Simulation summary

Task: estimate the LAK result for CaSn2 [P-3m1].
Answer: formation enthalpy -0.29 eV/atom